Computed values

With DFT (r2SCAN), we obtain for Ti₄Mn₄AlH₂ (Cmcm) (remark: the magnetic order is undecided) a largest atomic magnetic moment of 3.20 μ_B, a saturation magnetic polarisation J_s of 0.60 T and a magnitude of the spin polarisation P at the Fermi energy of 28 %.